Calculated properties

## monoclinic ZnGa2GeAsP3 (space group Cm)
r2SCAN results
high-frequency dielectric constant ε_∞ (r2SCAN): 10.45

## orthorhombic Li2GaRhTi2O8 (space group P2_12_12_1)
r2SCAN results
shear modulus G: 63 GPa
modulus of elasticity: 165 GPa